Computed values

PBEsol gives trigonal Rh2Pt7 in P-31m an electronic density of states near the Fermi level (within about 0.2 eV) of 1.842 states/eV per atom, a shear modulus (VRH average) of 89.44 GPa, an aggregate Young's modulus Y (VRH) of 243.3 GPa, a C11 of 417.9 GPa, a C12 of 236.8 GPa and a C13 of 218.6 GPa.
HSE06 predicts that orthorhombic In2Sn5 in Immm has an electronic density of states near the Fermi level (within about 0.2 eV) of 0.464 states/eV per atom.
PBEsol gives the (110) surface of VCrFe2 in F-43m (6.0 Å film) (remark: doubtful) an electronic density of states near the Fermi level (within about 0.2 eV) of 1.041 states/eV per atom, a degree of spin polarisation around E_F of 0.62 % and a maximum local spin moment of 1.996 Bohr magnetons.
PBEsol predicts that the (11-20) surface of YHfP2 in R-3m (7.6 Å film) has an electronic density of states near the Fermi level (within about 0.2 eV) of 0.418 states/eV per atom.
r2SCAN-L gives tetragonal ZrTaAg in P4/nmm an electronic density of states near the Fermi level (within about 0.2 eV) of 0.908 states/eV per atom.
HSE12 gives the hexagonal Sc6PtTe2(10-10) surface in P-62m (6.7 Å thin film) an electronic density of states near the Fermi level (within about 0.2 eV) of 0.565 states/eV per atom.
vdW-DF3-opt2 predicts that a (110)-oriented slab of TiRu2Si (~15 Å thick, outermost Si replaced by Pb) has an electronic density of states near the Fermi level (within about 0.2 eV) of 0.467 states/eV per atom.
SOGGA gives the orthorhombic Ru2AlP(100) surface in Cmcm (6.1 Å thin film) (remark: doubtful) an electronic density of states near the Fermi level (within about 0.2 eV) of 0.686 states/eV per atom.